Simulation summary

According to PET-OMat-S (machine-learned potential), BiInO3 [Pna21] (+1.5% biaxial strain in the (010) plane, other dimensions held) (remark: without LO-TO splitting) has a highest zone-center phonon frequency of 533 cm⁻¹.
According to HSE03, Cu2Au2Ag [C2/c, #15] (+1.5% biaxial strain in the (001) plane) has a calculated band gap of 0.00 eV.
According to DFT (r2SCAN), SrAlO3 [Pm-3m] (+4.5% shear strain between [110] and [001]) has a density of states within about 0.2 eV of the Fermi level of 0.710 states/eV per atom, an energy relative to the unstrained cell of 5.418 meV/atom and a shear stress of 3.684 GPa.
At the DFT (PBEsol) level, HfMoGe [Pnma] (-0.5% biaxial strain in the (010) plane) (remark: without LO-TO splitting) shows a highest zone-center phonon frequency of 314 cm⁻¹.
According to DFT (PBEsol), Hf2ZrCN [R3m, #160] (remark: without LO-TO splitting) has a highest zone-center phonon frequency of 583 cm⁻¹.
According to DFT (PBEsol), NbCuZn [P-6m2, #187] (on the lattice of NbIrZn) (remark: without LO-TO splitting) has a highest zone-center phonon frequency of 228 cm⁻¹.
According to DFT (PBEsol), ZnAl2Se4 [P-42m, #111] (+0.75% uniaxial strain along [110]) has a lowest optical phonon at the zone centre (negative if imaginary) of 77.70 cm⁻¹, a mean electronic relative permittivity of 6.650 and a long-wavelength refractive index (mean over directions) of 2.579.
According to DFT (LDA), CuInSe2 [P3m1] has a lowest optical phonon at the zone centre (negative if imaginary) of 32.73 cm⁻¹.
At the vdW-DF2 level, ScZnRhO4 [Imma, #74] shows a formation energy of -2.29 eV per atom.
At the PET-OMat-S (machine-learned potential) level, Ca2HfZrP4 [P2/m, #10] shows a lowest optical phonon at the zone centre (negative if imaginary) of 88.29 cm⁻¹.
At the mBEEF level, NaLi2KI4 [I-42m, #121] shows a volume of 41.3 Å³ per atom.
According to r2SCAN+SOC, AgIr2Sn2 [P-3m1] has a formation energy of -0.02 eV per atom.
At the DFT (PBEsol) level, Al4SiGe3P4 [Cm, #8] shows a lowest optical phonon at the zone centre (negative if imaginary) of 63.11 cm⁻¹.
At the DFT (r2SCAN) level, CuB2O4 [C2/c, #15] (remark: not the ground state) shows a largest spin moment on one atom of 0.714 μB.
According to MACE-MPA-0 (machine-learned potential), BaMgAgBi [F-43m, #216] has an elastic constant C11 of 52.55 GPa, an elastic constant C12 of 25.74 GPa and an elastic constant C44 of -7.19 GPa.
At the PET-OMat-S (machine-learned potential) level, Ga3BP3Sb [Amm2, #38] shows a highest zone-centre vibration of the computed cell of 597.2 cm⁻¹.